{"formula": "the reaction Al(CH3CH(CH2)CH3)3F* + IrF5* → Al(CH3CH(CH2)CH3)2F* + Ir(CH3CH(CH2)CH3)F5* on Al/Ir-terminated IrAl(110)", "xc": "harmonic transition-state theory on r2SCAN+rVV10//rev-vdW-DF2", "remark": "the same calculation in rev-vdW-DF2 missed its lab check on barriers; a bond is so stretched that an adsorbate may be little more than its pieces; the barrier may be far too high, as the path may not begin at the reactant's lowest pose; the path may not begin at the reactant's pose; only an estimate, as no saddle converged", "log10 of the forward rate constant in s⁻¹ (200 °C, per site at unit coverages)": 4.0, "log10 of the forward rate constant in s⁻¹ (300 °C, per site at unit coverages)": 5.5, "log10 of the forward rate constant in s⁻¹ (400 °C, per site at unit coverages)": 6.5, "log10 of the backward rate constant in s⁻¹ (300 °C, per site at unit coverages)": -4.0}
{"formula": "the reaction O2* → 2 O* on Ru(10-15) precovered with 1.2 dmpd per nm²", "case": "1.69 nm² cell, dmpd: 2,4-dimethylpentadienyl", "xc": "harmonic transition-state theory on rev-vdW-DF2", "remark": "this method missed its lab check on clean surfaces' barriers; an adsorbed state may be short-lived; it may split as it lands", "log10 of the forward rate constant in s⁻¹ (200 °C)": 13.0, "log10 of the forward rate constant in s⁻¹ (300 °C)": 13.0, "log10 of the forward rate constant in s⁻¹ (400 °C)": 13.0}